GGA-PBEsol run on Ba2ScTaS6 in R-3, #148 (remark: doubtful: it includes the strain energy of another functional's geometry) finished: formation enthalpy = -1.72 eV/atom
MACE-MPA-0 (machine-learned potential) run on ZrSiO4 in P2 finished: formation enthalpy = -3.09 eV/atom [measured: ZrSiO4 (tetragonal, I41/amd): formation enthalpy = -486.4 kcal/mol (298 K)]
r²SCAN+D3(BJ) run on HfZrGeSiO8 in I-4 finished: formation enthalpy = -3.13 eV/atom
GGA-PBEsol run on Sc3Ga2N5 in C2/m, #12 finished: formation enthalpy = -1.27 eV/atom
GGA-PBEsol run on NbPS in Immm, #71 finished: formation enthalpy = -0.95 eV/atom
r²SCAN run on Li2SbAsO6 in R3, #146 finished: formation enthalpy = -1.83 eV/atom
PW91 run on Ir2PdNiSi4 in Pm, #6 (remark: doubtful: it includes the strain energy of another functional's geometry) finished: formation enthalpy = -0.57 eV/atom
r²SCAN+rVV10 run on HfSnS2Se2 in Pm, #6 (remark: doubtful: it includes the strain energy of another functional's geometry) finished: formation enthalpy = -1.06 eV/atom